a-SiO$_{2}$ (4.1 OH/nm²), tris(tert-butoxy)(hydroxy)silane adsorbed on a full inhibitor layer of (dimethylamino)trimethylsilane (bound by SiMe3(NMe2) + H* → SiC3H9* + C2H7N; 2.8 per nm²), surface cell area 1.45 nm² by transition-state theory on optB88-vdW//r2SCAN+rVV10 (remark: not checked against measurements; one patch of a glass that a learned potential made; the slab has a lower form; with estimated vibrations) => log10 of the rate constant of molecular desorption in s⁻¹ (150 °C) 8.5, log10 of the rate constant of molecular desorption in s⁻¹ (250 °C) 10.7, log10 of the rate constant of molecular desorption in s⁻¹ (350 °C) 12.1
bare Cu(111), tricarbonyl(trimethylenemethane)ruthenium adsorbed on a full inhibitor layer of butyltrihydroxysilane (bound by Si(nBu)(OH)3 → SiC4H11O3* + ½ H2; 5.4 per nm²), less one molecule per cell,, 1.48 nm² cell by transition-state theory on optB88-vdW//r2SCAN+rVV10 (remark: not checked against measurements; the reference layer relaxed to a lower form; with estimated vibrations) => log10 of the rate constant of molecular desorption in s⁻¹ (150 °C) 12.5
TiN(111) with the next layer's N sites all occupied by O, H on one in three O, and the product of MoOCl$_{4}$ reacting at O-H* to give O-MoOCl$_{3}$* and HCl, H2 adsorbed, surface cell area 0.93 nm² by transition-state theory on rev-vdW-DF2//r2SCAN+rVV10 (remark: not checked against measurements; the precursor's own reaction is doubtful) => log10 of the rate constant of molecular desorption in s⁻¹ (150 °C) 12.8, log10 of the rate constant of molecular desorption in s⁻¹ (250 °C) 12.8, log10 of the rate constant of molecular desorption in s⁻¹ (350 °C) 12.8, log10 of the rate constant of molecular desorption in s⁻¹ (450 °C) 12.7
clean (0001) facet of Ru, dicobalt hexacarbonyl tert-butylacetylene adsorbed on a full inhibitor layer of (dimethylamino)trimethylsilane (bound by SiMe3(NMe2) → SiC5H14N* + ½ H2; 1.9 per nm²), surface cell area 1.57 nm² by transition-state theory on optB88-vdW//r2SCAN+rVV10 (remark: not checked against measurements; it binds more strongly between the inhibitors; with estimated vibrations) => log10 of the rate constant of molecular desorption in s⁻¹ (150 °C) 10.5, log10 of the rate constant of molecular desorption in s⁻¹ (250 °C) 12.1